DFT (PBEsol) predicts that monoclinic Cu$_{2}$TeSe$_{2}$ in #12 (wavelength: 555, thickness: 200) has a least plasma energy over polarisations of 2.88 eV, a ratio of the second-greatest to the greatest of the three principal plasma energies of 0.79, a reflectance at 555 nm of 57 %, a plasmonic quality −ε1/ε2 at 555 nm of 0.63, a lightness L* of 80.1 and a redness a* of -1.
DFT (r2SCAN) gives Li3Ta12O31 in Pm a least plasma energy over polarisations of 0.00 eV, a ratio of the second-greatest to the greatest of the three principal plasma energies of 0.00, a share of sunlight that a flat surface absorbs of 84 %, a transmittance of daylight through a film 10 nm thick of 95 %, a plasmonic quality −ε1/ε2 at 633 nm of 0.00 and a reflectance at 633 nm of 14 %.
r²SCAN+rVV10 gives La2Sb in I4/mmm (wavelength: 520, thickness: 10) a least plasma energy over polarisations of 1.71 eV, a ratio of the second-greatest to the greatest of the three principal plasma energies of 1, a reflectance at 520 nm of 41 %, a plasmonic quality −ε1/ε2 at 520 nm of 0.00, a lightness L* of 71 and a redness a* of 0.00.
DFT (r2SCAN) gives tetragonal TaBa$_{2}$O$_{4}$ in #139 a least plasma energy over polarisations of 2.44 eV, a ratio of the second-greatest to the greatest of the three principal plasma energies of 1, a share of sunlight that a flat surface absorbs of 56 %, a transmittance of daylight through a film 10 nm thick of 95 %, a plasmonic quality −ε1/ε2 at 633 nm of 0.00 and a reflectance at 633 nm of 15 %.
DFT (PBEsol) predicts that hexagonal Al$_{3}$Zr$_{3}$C$_{5}$ in #194 (wavelength: 555, thickness: 200) has a least plasma energy over polarisations of 0.60 eV, a ratio of the second-greatest to the greatest of the three principal plasma energies of 1, a width of the clear window above the lowest plasmon of 0.03 eV, a reflectance at 555 nm of 32 %, a plasmonic quality −ε1/ε2 at 555 nm of 0.00 and a lightness L* of 63.2.
DFT (PBEsol) gives hexagonal niobium(II) sulfide in #187 (wavelength: 633, thickness: 10) a least plasma energy over polarisations of 5.63 eV, a ratio of the second-greatest to the greatest of the three principal plasma energies of 0.77, a width of the clear window above the lowest plasmon of 0.00 eV, a reflectance at 633 nm of 32 %, a plasmonic quality −ε1/ε2 at 633 nm of 0.00 and a lightness L* of 70.
DFT (r2SCAN) gives monoclinic InAu$_{2}$Ag$_{2}$ in #15 (wavelength: 248, thickness: 10) a least plasma energy over polarisations of 6.53 eV, a ratio of the second-greatest to the greatest of the three principal plasma energies of 0.90, a reflectance at 248 nm of 37 %, a plasmonic quality −ε1/ε2 at 248 nm of 0.33, a lightness L* of 91 and a redness a* of 0.00.
DFT (r2SCAN) gives monoclinic Ta$_{4}$BS$_{5}$ in #12 a least plasma energy over polarisations of 0.79 eV, a ratio of the second-greatest to the greatest of the three principal plasma energies of 0.37, a share of sunlight that a flat surface absorbs of 57 %, a transmittance of daylight through a film 200 nm thick of 0.00 %, a plasmonic quality −ε1/ε2 at 555 nm of 0.00 and a reflectance at 555 nm of 45 %.
DFT (PBEsol) gives tetragonal TiHf$_{4}$N$_{4}$ in #87 (wavelength: 633, thickness: 10) a least plasma energy over polarisations of 2.73 eV, a ratio of the second-greatest to the greatest of the three principal plasma energies of 1, a reflectance at 633 nm of 67 %, a plasmonic quality −ε1/ε2 at 633 nm of 0.32, a lightness L* of 85 and a redness a* of -3.
DFT (PBEsol) gives tetragonal CoErC in #131 (wavelength: 633, thickness: 10) a least plasma energy over polarisations of 2.02 eV, a ratio of the second-greatest to the greatest of the three principal plasma energies of 1, a reflectance at 633 nm of 47 %, a plasmonic quality −ε1/ε2 at 633 nm of 0.00, a lightness L* of 76 and a redness a* of -3.
DFT (r2SCAN) gives orthorhombic Zn$_{3}$Co$_{2}$Tb$_{3}$ in #63 (wavelength: 633, thickness: 10) a least plasma energy over polarisations of 1.75 eV, a ratio of the second-greatest to the greatest of the three principal plasma energies of 0.63, a reflectance at 633 nm of 60 %, a plasmonic quality −ε1/ε2 at 633 nm of 0.26, a lightness L* of 81 and a redness a* of 1.
DFT (r2SCAN) gives cubic Hf$_{3}$ScN$_{4}$ in #221 a least plasma energy over polarisations of 8.09 eV, a ratio of the second-greatest to the greatest of the three principal plasma energies of 1, a share of sunlight that a flat surface absorbs of 12 %, a transmittance of daylight through a film 200 nm thick of 0.00 %, a plasmonic quality −ε1/ε2 at 555 nm of 8.55 and a reflectance at 555 nm of 93 %.
r²SCAN+rVV10 gives ScHf2N3 in C2/m a least plasma energy over polarisations of 6.78 eV, a ratio of the second-greatest to the greatest of the three principal plasma energies of 0.97, a share of sunlight that a flat surface absorbs of 15 %, a transmittance of daylight through a film 10 nm thick of 80 %, a plasmonic quality −ε1/ε2 at 633 nm of 9.08 and a reflectance at 633 nm of 94 %.
DFT (r2SCAN) predicts that hexagonal iron distannide in #180 (wavelength: 555, thickness: 200) has a least plasma energy over polarisations of 3.59 eV, a ratio of the second-greatest to the greatest of the three principal plasma energies of 1, a reflectance at 555 nm of 58 %, a plasmonic quality −ε1/ε2 at 555 nm of 0.11, a lightness L* of 80.6 and a redness a* of 1.
DFT (PBEsol) predicts that monoclinic Ho$_{5}$S$_{7}$ in #12 (wavelength: 633, thickness: 10) has a least plasma energy over polarisations of 1.04 eV, a ratio of the second-greatest to the greatest of the three principal plasma energies of 0.49, a width of the clear window above the lowest plasmon of 0.04 eV, a reflectance at 633 nm of 19 %, a plasmonic quality −ε1/ε2 at 633 nm of 0.00 and a lightness L* of 53.
DFT (PBEsol) gives orthorhombic Sc$_{4}$CP$_{2}$ in #55 (wavelength: 633, thickness: 10) a least plasma energy over polarisations of 1.89 eV, a ratio of the second-greatest to the greatest of the three principal plasma energies of 0.72, a reflectance at 633 nm of 38 %, a plasmonic quality −ε1/ε2 at 633 nm of 0.00, a lightness L* of 68 and a redness a* of 0.00.
DFT (PBEsol) gives tetragonal GaIn$_{2}$Na in #123 (wavelength: 633, thickness: 10) a least plasma energy over polarisations of 8.73 eV, a ratio of the second-greatest to the greatest of the three principal plasma energies of 0.98, a reflectance at 633 nm of 87 %, a plasmonic quality −ε1/ε2 at 633 nm of 2.33, a lightness L* of 95 and a redness a* of 0.00.
DFT (PBEsol) gives hexagonal Be$_{2}$Co$_{3}$Lu in #191 (wavelength: 633, thickness: 10) a least plasma energy over polarisations of 3.63 eV, a ratio of the second-greatest to the greatest of the three principal plasma energies of 0.64, a reflectance at 633 nm of 64 %, a plasmonic quality −ε1/ε2 at 633 nm of 0.51, a lightness L* of 82 and a redness a* of 0.00.
DFT (r2SCAN) gives monoclinic Sn$_{9}$Mg$_{2}$O$_{13}$ in #12 a least plasma energy over polarisations of 0.09 eV, a ratio of the second-greatest to the greatest of the three principal plasma energies of 0.05, a share of sunlight that a flat surface absorbs of 66 %, a transmittance of daylight through a film 200 nm thick of 13 %, a plasmonic quality −ε1/ε2 at 555 nm of 0.00 and a reflectance at 555 nm of 37 %.
r²SCAN+rVV10 predicts that ThGeTe in I4/mmm has a least plasma energy over polarisations of 1.68 eV, a ratio of the second-greatest to the greatest of the three principal plasma energies of 1, a share of sunlight that a flat surface absorbs of 55 %, a transmittance of daylight through a film 200 nm thick of 0.00 %, a plasmonic quality −ε1/ε2 at 555 nm of 0.00 and a reflectance at 555 nm of 40 %.
DFT (r2SCAN) gives cubic Ru$_{2}$Mn$_{2}$Cu$_{3}$CaO$_{12}$ in #201 (wavelength: 633, thickness: 10) a least plasma energy over polarisations of 1.68 eV, a ratio of the second-greatest to the greatest of the three principal plasma energies of 1, a reflectance at 633 nm of 33 %, a plasmonic quality −ε1/ε2 at 633 nm of 0.00, a lightness L* of 61 and a redness a* of 2.
DFT (r2SCAN) predicts that monoclinic Sc$_{2}$HCl$_{2}$ in #12 has a least plasma energy over polarisations of 0.20 eV, a ratio of the second-greatest to the greatest of the three principal plasma energies of 0.92, a share of sunlight that a flat surface absorbs of 70 %, a transmittance of daylight through a film 10 nm thick of 49 %, a plasmonic quality −ε1/ε2 at 633 nm of 0.00 and a reflectance at 633 nm of 32 %.
r²SCAN+rVV10 predicts that orthorhombic Ba$_{4}$KO$_{5}$ in #71 has a least plasma energy over polarisations of 0.51 eV, a ratio of the second-greatest to the greatest of the three principal plasma energies of 0.20, a share of sunlight that a flat surface absorbs of 75 %, a transmittance of daylight through a film 10 nm thick of 99 %, a plasmonic quality −ε1/ε2 at 633 nm of 0.00 and a reflectance at 633 nm of 29 %.
DFT (PBEsol) gives orthorhombic ZnCo$_{2}$Y$_{2}$ in #71 (wavelength: 555, thickness: 200) a least plasma energy over polarisations of 2.55 eV, a ratio of the second-greatest to the greatest of the three principal plasma energies of 0.99, a reflectance at 555 nm of 58 %, a plasmonic quality −ε1/ε2 at 555 nm of 0.13, a lightness L* of 81 and a redness a* of 1.
DFT (PBEsol) predicts that YAu2Si2 in I4/mmm (wavelength: 633, thickness: 10) has a least plasma energy over polarisations of 4.98 eV, a ratio of the second-greatest to the greatest of the three principal plasma energies of 1, a reflectance at 633 nm of 51 %, a plasmonic quality −ε1/ε2 at 633 nm of 0.00, a lightness L* of 77 and a redness a* of 0.00.
DFT (r2SCAN) predicts that cubic Pt$_{6}$SrP$_{2}$ in #205 (wavelength: 394, thickness: 10) has a least plasma energy over polarisations of 1.94 eV, a ratio of the second-greatest to the greatest of the three principal plasma energies of 1, a reflectance at 394 nm of 47 %, a plasmonic quality −ε1/ε2 at 394 nm of 0.00, a lightness L* of 76 and a redness a* of 3.
DFT (r2SCAN) gives monoclinic Nb$_{2}$ScO$_{6}$ in #14 a least plasma energy over polarisations of 1.25 eV, a ratio of the second-greatest to the greatest of the three principal plasma energies of 0.79, a share of sunlight that a flat surface absorbs of 76 %, a transmittance of daylight through a film 10 nm thick of 95 %, a plasmonic quality −ε1/ε2 at 633 nm of 0.00 and a reflectance at 633 nm of 5 %.
DFT (r2SCAN) predicts that monoclinic Fe$_{13}$Ge$_{2}$ in #12 (wavelength: 633, thickness: 10) has a least plasma energy over polarisations of 3.80 eV, a ratio of the second-greatest to the greatest of the three principal plasma energies of 0.94, a reflectance at 633 nm of 57 %, a plasmonic quality −ε1/ε2 at 633 nm of 0.22, a lightness L* of 78 and a redness a* of 1.
DFT (PBEsol) predicts that AlB2-type magnesium diboride in #191 (wavelength: 633, thickness: 10) has a least plasma energy over polarisations of 6.86 eV, a ratio of the second-greatest to the greatest of the three principal plasma energies of 1, a reflectance at 633 nm of 63 %, a plasmonic quality −ε1/ε2 at 633 nm of 0.84, a lightness L* of 78 and a redness a* of 3.
DFT (PBEsol) gives orthorhombic WNbB in #63 (wavelength: 555, thickness: 200) a least plasma energy over polarisations of 4.38 eV, a ratio of the second-greatest to the greatest of the three principal plasma energies of 0.95, a reflectance at 555 nm of 54 %, a plasmonic quality −ε1/ε2 at 555 nm of 0.00, a lightness L* of 79 and a redness a* of 0.00.
DFT (r2SCAN) gives antiperovskite InHo$_{3}$N a least plasma energy over polarisations of 3.34 eV, a ratio of the second-greatest to the greatest of the three principal plasma energies of 1, a share of sunlight that a flat surface absorbs of 52 %, a transmittance of daylight through a film 10 nm thick of 19 %, a plasmonic quality −ε1/ε2 at 633 nm of 0.00 and a reflectance at 633 nm of 57 %.
DFT (r2SCAN) gives Nb2Cr2C3 in Cmcm (wavelength: 633, thickness: 10) a least plasma energy over polarisations of 1.69 eV, a ratio of the second-greatest to the greatest of the three principal plasma energies of 0.83, a reflectance at 633 nm of 55 %, a plasmonic quality −ε1/ε2 at 633 nm of 0.00, a lightness L* of 78 and a redness a* of 0.00.